Computed values

gas-phase dissociative ionization e⁻ + NbF5(OMe2) → NbF4(OMe2)⁺ + F + 2 e⁻ by B2GP-PLYP-D3(BJ)//ωB97X-D3(BJ) (remark: not checked against measurements) => thermochemical threshold at 0 K 12.36 eV
the gas-phase dissociative ionization e⁻ + AlMe3(PMe3) → AlMe3 + PMe3⁺ + 2 e⁻ by CCSD(T)//ωB97X-D3(BJ) (remark: not checked against measurements) => thermochemical threshold at 0 K 8.76 eV
gas-phase dissociative ionization e⁻ + YCp2(SiH3) → YCp2 + SiH3⁺ + 2 e⁻ by B2GP-PLYP-D3(BJ)//ωB97X-D3(BJ) (remark: not checked against measurements) => thermochemical threshold at 0 K 10.88 eV
gas-phase dissociative ionization e⁻ + Hf(NMe2)3(OSiH3) → Hf(NMe2)3⁺ + SiH3O + 2 e⁻ by PBE0-D3(BJ)//ωB97X-D3(BJ) (remark: not checked against measurements) => thermochemical threshold at 0 K 11.21 eV
the gas-phase dissociative ionization e⁻ + GaMe(NMe2) → GaMe + NMe2⁺ (rearranged) + 2 e⁻ by CCSD(T)//ωB97X-D3(BJ) (remark: not checked against measurements) => thermochemical threshold at 0 K 7.35 eV
gas-phase dissociative ionization e⁻ + Cr(CO)5(CNMe) → Cr(CO)4(CNMe)⁺ + CO + 2 e⁻, CNMe: methyl isocyanide by B2GP-PLYP-D3(BJ)//ωB97X-D3(BJ) (remark: this method's mean absolute error is over its lab check's limit; the double hybrid and the other functionals disagree; a ground state's spin is unsure; spin-contaminated) => thermochemical threshold at 0 K 10.43 eV
gas-phase dissociative ionization e⁻ + YH(OiPr)2 → YH(OiPr)⁺ + OiPr + 2 e⁻ by ωB97M-V//ωB97X-D3(BJ) (remark: not checked against measurements) => thermochemical threshold at 0 K 10.63 eV
the gas-phase dissociative ionization e⁻ + SeMe(tBu) → SeMe⁺ + tBu + 2 e⁻ by B2GP-PLYP-D3(BJ)//ωB97X-D3(BJ) (remark: not checked against measurements) => thermochemical threshold at 0 K 11.25 eV
gas-phase ion-pair formation e⁻ + CoCp(vtms) → Co(vtms)⁺ (rearranged) + Cp⁻ + e⁻, vtms: vinyltrimethylsilane by PBE0-D3(BJ)//ωB97X-D3(BJ) (remark: not checked against measurements) => thermochemical threshold at 0 K 7.74 eV
gas-phase dissociative electron attachment e⁻ + Ti(NEt2)4 → Ti(NEt2)3 + NEt2⁻ by ωB97M-V//ωB97X-D3(BJ) (remark: not checked against measurements) => thermochemical threshold at 0 K 2.53 eV
the gas-phase dissociative ionization e⁻ + YCl2(NEt2) → YCl(NEt2) + Cl⁺ + 2 e⁻ by B2GP-PLYP-D3(BJ)//ωB97X-D3(BJ) (remark: not checked against measurements) => thermochemical threshold at 0 K 18.29 eV
gas-phase ion-pair formation e⁻ + TiCl(NMe2) → TiCl⁻ + NMe2⁺ (rearranged) + e⁻ by CCSD(T)//ωB97X-D3(BJ) (remark: not checked against measurements) => thermochemical threshold at 0 K 8.28 eV